amorphous organosilicate dielectric (SiCOH) averaging 0.67 methyl groups per silicon atom (simulated as Si27C18O45H54), reaction Si-CH3 + H2 → Si-H + CH4 of one molecule with one Si-CH3 bond, at one 1.84 Å bond picked for a low transition state, with the attacked Si bonded to 3 O and 1 C, and the leaving C to 3 H and 1 Si at angles of 110°, 111° and 112° to the bond, in the product | r2SCAN+rVV10 (remark: the glass is a bond-switching model) | interatomic distance from the attacked Si center to the attacking H of the reacting molecule: 1.47 Å